Calculated properties

Task: estimate the PBE+U result for thortveitite-type manganese pyrovanadate(110) (t_film = 15.3 Å).
Answer: maximum spin magnetic moment on a single atom 4.627 Bohr magnetons

Task: estimate the PW91 result for the point defect Mn_V in Ti₃V₂Si₃ (P6₃/mcm) (1-in-8 replacement).
Answer: electronic density of states near the Fermi level (within about 0.4 eV) 0.689 states/eV per atom

Task: estimate the PBEsol result for the point defect Li_Zn in ordered Mg₀.₇₅Zn₀.₂₅O (Pm-3m) (1-in-8 replacement).
Answer: substitution energy E_sub -0.37 eV

Q: What does PBE give for the (110) surface of W2AlSi3 (P4mm) (6.9 Å film)?
A: The electronic density of states near the Fermi level (within about 0.2 eV) is 0.745 states/eV per atom.

Task: estimate the vdW-DF2 result for C substituting for N (next to 1 Nb and 4 Ta) in Ta5NbN6 (P-62m) (5.56% C).
Answer: electronic density of states near the Fermi level (within about 0.4 eV) 0.097 states/eV per atom

Task: estimate the LDA result for the point defect Ta_Hf (site 2 of 2) in Hf₂ZrSe₃Te₃ (P3m1) (1-in-8 replacement) (remark: doubtful: it includes the strain energy of another functional's geometry).
Answer: substitution energy E_sub 1.68 eV

Task: estimate the PBE result for Cs₂PdC₂(11-20) (P-3m1) (t_film = 11.5 Å).
Answer: conduction band minimum below the vacuum level 1.17 eV

Task: estimate the HSE06 result for a sheet of BiSbI2Br4 (remark: doubtful: it includes the strain energy of another functional's geometry).
Answer: mixing enthalpy ΔH_mix with respect to BiSbI₆ and BiSbBr₆ in the same 2D structure 1.151 meV atom⁻¹

Q: What does PBE give for the (110) surface plane of tetra-auricupride (AuCu) (t_film = 8.0 Å)?
A: The E_vac − EF is 5.02 eV.

Q: What does rSCAN give for the (110) surface plane of aluminum arsenide (AlAs) (t_film = 6.1 Å)?
A: The calculated VBM–CBM gap is 0.59 eV.
As measured, bulk AlAs (F-43m) has a band gap of 2.2 eV (0 K).

Q: What does PBE give for the point defect F_O in Ba₂LaSbO₆ (R-3) (1-in-24 replacement)?
A: The unit cell dimension a is 6.223 angstrom, the cell length c is 15.12 angstrom and the change in average atomic volume is 1.747 %.

Task: estimate the revPBE result for the point defect Br_I in matlockite-type BaFI (1-in-8 replacement) (remark: doubtful: it includes the strain energy of another functional's geometry).
Answer: substitution energy E_sub -0.55 eV

Q: What does r2SCAN give for MgZnSiO₄ (C2/m) (remark: doubtful)?
A: The reciprocal of the direction-averaged inverse hole effective mass is 3.322 m_e.

Q: What does HSE06@PBE give for α-LiSiNO?
A: The calculated lowest direct band-gap energy E_dir is 7.068 eV.

Task: estimate the PBEsol result for the (100) surface of YSc2InN4 (I-4m2) (6.9 Å film).
Answer: conduction band minimum below the vacuum level 2.90 eV

Task: estimate the PBE+SOC result for ordered CsBr₀.₅I₀.₅(110) (P4/mmm) (t_film = 9.3 Å).
Answer: E_vac − E_VBM 4.83 eV

Q: What does r2SCAN give for the neutral point defect V_N (site 6 of 6) in ordered W₀.₃₇₅Mo₀.₆₂₅N (Cm) (supercell of 32 atoms)?
A: The electronic density of states near the Fermi level (within about 0.4 eV) is 0.372 states/eV per atom.

Q: What does PBE give for the neutral point defect V_Tl in Na₆TlBi (R-3m) (supercell of 32 atoms)?
A: The electronic density of states near the Fermi level (within about 0.4 eV) is 0.343 states/eV per atom.

Q: What does HSE06 give for a nanosheet of ordered Mg₀.₅Cd₀.₅Cl₂ (C2/m) (2-layer-thick film)?
A: The conduction band minimum below the vacuum level is 3.28 eV.

Task: estimate the r2SCAN result for C11b CuZr₂(001) (t_film = 22.1 Å).
Answer: E_vac − EF 3.79 eV

Q: What does HSE06 give for a nanosheet of CrIBr₂?
A: The conduction band minimum below the vacuum level is 4.47 eV.

Task: estimate the MACE-MPA-0 (machine-learned potential) result for the neutral point defect V_O (site 1 of 3) in β-K2SO4-type barium orthosilicate (28-atom supercell, referenced to the pure elements).
Answer: ΔEf 5.73 eV

Q: What does LDA give for the point defect In_Sn (next to 4 Ge) in Sn₂SiGe₃ (P3m1) (1-in-8 replacement) (remark: doubtful: it includes the strain energy of another functional's geometry)?
A: The substitution energy E_sub is 0.25 eV.

Task: estimate the PBEsol result for PtPdGe₂ (Pmn2₁).
Answer: unit cell dimension a 3.652 angstrom, b 5.715 angstrom, cell length c 6.135 angstrom, ρ 11.59 g cm⁻³, average nearest-neighbour interatomic distance 2.483 angstrom and separation of the closest pair of atoms 2.479 angstrom